First-principles data

compound, system, theory, remark, log10 of the uptake rate on Ru(0001) over that on methylated SiO2 (150 °C), log10 of the uptake rate on Ru(0001) over that on methylated SiO2 (250 °C), log10 of the uptake rate on Ru(0001) over that on methylated SiO2 (350 °C)
bare Ru(0001) versus amorphous SiO2 with 4.1 Si-CH3 per nm², "initial uptake of tricarbonyl(trimethylenemethane)ruthenium after the inhibitor aniline (100 Pa; a full layer wherever it stays), p_precursor = 10 Pa", transition-state theory on rev-vdW-DF2//r²SCAN+rVV10 (no better than guessing on published processes), "this method missed its lab check on sticking probabilities; first steps on ideal surfaces, not a film's selectivity; one patch of a glass that a learned potential made; the slab may have a lower form; this approach missed its lab check on selectivity; uptake on Ru(0001) may be too high; uptake on methylated SiO2 is rough", 19.4, 16.1, 13.8